Computed values

## a 6-layer stack of WS2 in AbA CaC BcB CaC AbA BcB stacking, sites lettered from the bottom, anions in capitals
optB86b-vdW results
remark: not checked against measurements
atom-averaged electrostatic potential of layer 2 minus that of layer 1 (counting from the bottom): 64.4 mV
atom-averaged electrostatic potential of layer 3 minus that of layer 2 (counting from the bottom): 57.4 mV
atom-averaged electrostatic potential of layer 4 minus that of layer 3 (counting from the bottom): -57.4 mV
atom-averaged electrostatic potential of layer 5 minus that of layer 4 (counting from the bottom): -57.9 mV
atom-averaged electrostatic potential of layer 6 minus that of layer 5 (counting from the bottom): -64.4 mV